Calculated properties

When TiF4(ads) on bare α-phase Al2O3(0001) (0.73 intact molecules per nm²) is calculated with rev-vdW-DF2//r²SCAN+rVV10 (remark: not checked against measurements; partly dissociated, with a bond stretched by over 18%), the adsorption energy (negative if bound) is -3.98 eV.

When the second transition state in the aqueous cleavage of the Si-Si bond of Si(OH)3-SiH3 (a cluster model of silicon) by OH⁻ (1 further explicit water, etchant at 1 mol/L, associative path; at this point: Si-Si breaks) is calculated with B3LYP-D4/C-PCM, the Si-Si bond distance (bond to the leaving group) is 2.938 Å and the absolute value of the imaginary frequency is 150 1/cm.

We ran CCSD(T)//ωB97X-D3(BJ) on the dissociative (e,2e) reaction of gas-phase TaF2(OH) leading to neutral TaF(OH) and the F⁺ ion (remark: not checked against measurements; a ground state's spin is unsure) and found that its Eth (thermochemical, 0 K) is 23.98 eV.

We ran r²SCAN with semicore states on a Ga atom (bonded to 4 O at 1.77 to 1.90 Å) in low-density a-InGaZnO4 model with ρ = 5.24 g·cm⁻³ (undefected host, quenched structure no. 2) (remark: such values missed their lab check; a learned potential made the glass) and found that its ⁷¹Ga quadrupole coupling C_Q (eQV_zz/h) is -25.8 MHz.

We ran harmonic transition-state theory on RPBE//rev-vdW-DF2 on the reaction SiFI3* → SiFI2* + I* on Si-terminated tetragonal WSi2(112) (remark: the surface itself rearranges; the saddle is mainly another motion than the bond's breaking) and found that its common logarithm of the rate constant of the back reaction in s⁻¹ per site, at 300 °C and unit coverages is -4.1.

We ran HSE06//r²SCAN+rVV10 on the removal of one surface atom as SiBr2(g) on H-terminated Si(111) (one H per top Si atom) with 7.8 H per nm² replaced by Br (cell area 1.15 nm²) (remark: not checked against measurements; an upper bound) and found that its removal energy at the easiest site found, with any ligands taken from the surface is 5.38 eV.

We ran r²SCAN+rVV10 on clean monoclinic ZrO2(-111) substrate after W(CO)6 adsorption (0.75 intact molecules per nm²) and found that its surface preparation energy (distortion to the adsorption geometry) is 1.63 eV, its E(adsorbate in adsorbed geometry) − E(relaxed free adsorbate) is 2.20 eV, its E_int between the deformed adsorbate and surface is -5.30 eV and its nonlocal dispersion contribution to the adsorption energy is -0.63 eV.

When the gas-phase reaction ReCp(CO)2(SMe2) → ReCp(CO)2 + Me2S is calculated with CCSD(T)//PBE0-D3(BJ) (remark: not checked against measurements), the enthalpy of bond dissociation at 298 K is 207.2 kJ/mol.

We ran HSE06 on r²SCAN geometries on an In atom (bonded to 5 O at 2.03 to 2.49 Å) in amorphous mixed oxide of indium, gallium and zinc in the atomic proportions 3:1:2 (undefected host, quenched structure no. 3) (remark: such values missed their lab check, which had only other elements; a learned potential made the glass) and found that its ¹¹⁵In quadrupole coupling C_Q (eQV_zz/h) is 220 MHz.

When 4-atom Ru cluster on the TiN(111) surface terminated with a monolayer of O substituting for the next N layer (lowest-energy structure found, unreacted with the surface) is calculated with DFT-PBEsol (remark: the same calculation in r2SCAN+rVV10 missed its lab check; rests on an intact structure that is metastable against reacting with the surface; an idealized termination), the energy required to break up into separate 2- and 2-atom clusters on the surface is 4.03 eV.

When wurtzite Al0.75Sc0.25N with substitutional Zn (8.33% of cations) and substitutional O (8.33% of anions) (zero pressure, single Al32Sc12Zn4N44O4 SQS realization, lowest switching path found with all atoms free to move independently, 48 f.u.) is calculated with DFT-r2SCAN (remark: not checked against measurements), the polarization reversal barrier is 79.0 meV per formula unit.

When a surface Al atom (bonded to 3 N, and to F of the adsorbate; 0.1 Å above the adsorbate-free surface's top heavy atom; Al-N 1.84 to 1.92 Å, Al-adsorbate F 1.68 Å) beside reacted SF6 (split into F3S (on N) and 3 × F (on Al)) on bare AlN (10-10) substrate (coverage 1.08 × 10¹⁴ cm⁻²) is calculated with r²SCAN ΔSCF on r²SCAN+rVV10 geometries (remark: its lab check passed, but had no case like this; other products may be lower), the Al 2p3/2 relative binding energy (substrate line set to zero) is -0.02 eV, the ΔBE_initial(Al 2p3/2) vs. substrate peak is -0.45 eV and the screening component of the substrate-referenced aluminum 2p3/2 binding-energy shift is 0.43 eV.

When layered hexagonal (held flat) AlN with Ca on 4.17% of the cation sites and Ti on 4.17% of the cation sites (stress-free, one quasi-random Al44Ca2Ti2N48 cell) is calculated with DFT-r2SCAN (remark: not checked against measurements), the energy relative to the wurtzite-type (B4) structure is 205.4 meV per formula unit.

When an In atom (bonded to 4 O; 3.45 Å from the defect) at an O vacancy (charge +2; the missing O was bonded to 1 In, 1 Ga and 1 Zn; nearest metals In at 2.3 Å, Zn at 2.5 Å, Ga at 2.7 Å, In at 3.4 Å and In at 3.5 Å) in amorphous mixed oxide of indium, gallium and zinc in the atomic proportions 1:1:4 is calculated with HSE06 on r²SCAN geometries (remark: such values missed their lab check, which had only other elements; a learned potential made the glass), the ¹¹⁵In quadrupole coupling C_Q (eQV_zz/h) is 303 MHz.

We ran ωB97M-V//ωB97X-D3(BJ) on the gas-phase dissociation C2F5CH=CH2 → C2F5 + C2H3 (parent molecule: 3,3,4,4,4-pentafluoro-1-butene) (remark: not checked against measurements) and found that its energy required to break the bond at T = 0 K is 4.57 eV.

When interstitially incorporated Cu in amorphous Ti38B25N37 (seeded in the largest open-volume sites and relaxed, site-averaged) is calculated with RPBE on r²SCAN geometries (remark: not checked against measurements; a learned potential made the glass; the glass settled further at some sites), the insertion energy relative to bulk Cu is 1.07 eV.

We ran HSE06 on r²SCAN+rVV10 geometries on antipolar orthorhombic (Pbca) ZrO2 with Mg on 3.12% of the cation sites and compensating vacancies on 1.56% of the O sites (clamped to the polar phase's (001) plane at -3% biaxial strain, in its own lowest orientation, one quasi-random Zr31MgO63 cell) (remark: not checked against measurements) and found that its energy difference from the polar Pca2_1 film, E − E_film(Pca2_1) is -71.4 meV per formula unit.

We ran DFT-PBEsol on Si on In's site in zinc-blende InP (F-43m) (charge +1) and found that its diagonal element of the isotropic on-site force-constant matrix of Si is 11.8 eV/Å².

We ran harmonic transition-state theory on r²SCAN+rVV10//rev-vdW-DF2 on the reaction CH3NH* → CH3* + NH* on Si-terminated CoSi2(111) (remark: the same calculation in rev-vdW-DF2 missed its lab check on barriers) and found that its log10 of the rate constant of the forward reaction in s⁻¹ at 200 °C is -13.6, its log10 of the rate constant of the forward reaction in s⁻¹ at 300 °C is -8.8, its log10 of the rate constant of the forward reaction in s⁻¹ at 400 °C is -5.4 and its common logarithm of the rate constant of the back reaction in s⁻¹ per site, at 300 °C and unit coverages is -5.4.

When a manganese dopant on a lanthanum site in hexagonal lanthanum oxide (P-3m1, no. 164) (net spin moment: 4 μB for charge 0, 5 μB for charge -1) is calculated with HISS (remark: a lower electronic state was found; such values missed their lab check), the vertical photoluminescence energy for electron capture at charge 0 is 0.59 eV and the vertical absorption energy for exciting an electron from the defect at charge -1 to the conduction band is 5.36 eV.

We ran r²SCAN+rVV10//rev-vdW-DF2 on CHCHCHC(ads) → CCHCHC(ads) + H(ads) on Al-terminated γ-TiAl(110) (remark: not checked against measurements; the slab's lower magnetic state isn't used) and found that its ΔE_rxn (species adsorbed separately) is -0.37 eV.

When HfI4 adsorbed on a full inhibitor layer of trimethoxy(propyl)silane (bound by Si(nPr)(OMe)3 + H* → SiC5H13O2* + CH4O; 2.8 per nm²), less one molecule per cell, on non-crystalline SiO2 with 4.1 surface OH groups per square nanometer (supercell area of 1.45 nm²) is calculated with HSE06-D3(BJ)//r²SCAN+rVV10 (remark: not checked against measurements; one patch of a glass that a learned potential made; the slab has a lower form), the molecular adsorption energy (negative if bound) is -1.55 eV.

We ran r²SCAN+rVV10//rev-vdW-DF2 on the reaction SiH2I* → SiH2* + I* on Si-terminated hexagonal MoSi2(10-11) (remark: not checked against measurements; the surface itself rearranges) and found that its ΔE_rxn (species adsorbed separately) is -0.68 eV.

We ran DFT-r2SCAN on an O atom (bonded to 2 Ga and 1 Zn; 2.99 Å from the defect) at an O vacancy holding one H (charge +1; as H on metal; the missing O was bonded to 1 Ga and 3 Zn; nearest metals Ga at 1.7 Å, Zn at 2.1 Å, Zn at 2.1 Å, Zn at 2.3 Å and Ga at 3.0 Å) in amorphous mixed oxide of indium, gallium and zinc in the atomic proportions 1:3:2 (remark: such values missed their lab check; a learned potential made the glass) and found that its C_Q(¹⁷O) is 5.56 MHz and its EFG tensor asymmetry is 0.18.